Calculated properties

RPBE//rev-vdW-DF2 gives the surface reaction Al(CH3)2Cl* + TaBr5* ⟶ Al(CH3)2BrCl* + TaBr4* on the Al-terminated Al3Ta(110) slab (remark: further bonds break past the saddle) a ΔE‡ from the separately adsorbed reactants of 1.08 eV.
r2SCAN+rVV10//rev-vdW-DF2 gives the surface reaction IrCl2(ads) + H(ads) → IrCl(ads) + HCl(ads) on Ir(111) (remark: the same calculation in rev-vdW-DF2 missed its lab check; a bond is so stretched that an adsorbate may be little more than its pieces) a ΔE‡ from the separately adsorbed reactants of 1.17 eV.
optB88-vdW//rev-vdW-DF2 gives the reaction Al(CH3)3Cl* + Rh(PF3)2* → Rh(CH3)(PF3)2* + Al(CH3)2Cl* on Rh(111) (remark: the same calculation in rev-vdW-DF2 missed its lab check; a pose with a barely broken bond is lower; a lower path, on which other bonds change too, may exist; only an estimate, as no saddle converged) a ΔE‡ from the separately adsorbed reactants of 0.44 eV.
optB88-vdW//rev-vdW-DF2 predicts that RuCl2(CO)3* + Si(CH3)3* → RuCl(CO)3* + SiCl(CH3)3* on Ru(0001) (remark: the same calculation in rev-vdW-DF2 missed its lab check; an earlier saddle may be higher) has a ΔE‡ from the separately adsorbed reactants of 1.40 eV.